Task: estimate the r2SCAN meta-GGA result for an O atom (bonded to 4 In; 3.25 Å from the defect) at interstitial H (charge -1; as H on metal; nearest metals In at 1.7 Å, In at 1.8 Å, In at 2.7 Å, Zn at 3.4 Å and Zn at 3.6 Å) in amorphous In-Zn oxide (In:Zn = 5:1) (remark: such values missed their lab check; a learned potential made the glass; usually not the lowest form at this charge).
Answer: oxygen-17 quadrupolar coupling C_Q -1.65 MHz and asymmetry η<sub>Q</sub> of the quadrupole coupling tensor 0.77

Q: What does r2SCAN meta-GGA give for an O atom (bonded to 4 In; 3.48 Å from the defect) at an O vacancy holding one H (charge +1; as H on metal; the missing O was bonded to 2 In and 2 Zn; nearest metals Zn at 1.8 Å, Zn at 2.0 Å, In at 2.1 Å, In at 3.0 Å and In at 3.7 Å) in amorphous In-Zn oxide (In:Zn = 2:1) (remark: such values missed their lab check; a learned potential made the glass; includes a lasting rearrangement of the glass)?
A: The oxygen-17 quadrupolar coupling C_Q is 1.65 MHz and the asymmetry η<sub>Q</sub> of the quadrupole coupling tensor is 0.74.

Q: What does HSE06 on r2SCAN geometries give for an O atom (bonded to 2 Ga and 1 Zn at 1.84 to 1.90 Å) in amorphous In-Ga-Zn oxide (In:Ga:Zn = 1:3:2) (defect-free, quenched sample 8) (remark: such values missed their lab check; a learned potential made the glass)?
A: The oxygen-17 quadrupolar coupling C_Q is 5.92 MHz.

Q: What does LAK on r2SCAN geometries give for an O atom (bonded to 3 In and 1 Zn; 3.98 Å from the defect) at interstitial H (charge -1; as a hydroxyl; nearest metals Zn at 2.6 Å, In at 2.6 Å, In at 2.9 Å, In at 2.9 Å and In at 3.0 Å) in amorphous phase of In-Ga-Zn-O with 2:1:2 cation stoichiometry (remark: such values missed their lab check; a learned potential made the glass; it may ionize in a larger cell; metals trap two of the electrons, and in HSE06 such forms are almost never as stable as charge +1)?
A: The oxygen-17 quadrupolar coupling C_Q is 3.25 MHz.